Simulation summary

monoclinic ordered CsK0.5Rb0.5PtC2 (Cm), -3% biaxial strain in the (010) plane | r2SCAN meta-GGA | elastic strain energy 27.77 meV atom⁻¹ | direction-averaged in-plane stress σ_ip (positive for tension) -5.677 GPa
AlAs, +1.5% uniaxial strain along [110] | GFN1-xTB (tight binding) | elastic strain energy 1.087 meV atom⁻¹ | σ (uniaxial, tension positive) 1.072 GPa
rhombohedral BaTiO3, +0.5% uniaxial strain along [11-20] | PET-OMat-S (machine-learned potential) | elastic strain energy 0.064 meV atom⁻¹ | σ (uniaxial, tension positive) 0.196 GPa
orthorhombic Sc2Se3 (Immm), -0.5% uniaxial strain along [010] | SCAN+rVV10 | elastic strain energy 0.380 meV atom⁻¹ | σ (uniaxial, tension positive) -0.708 GPa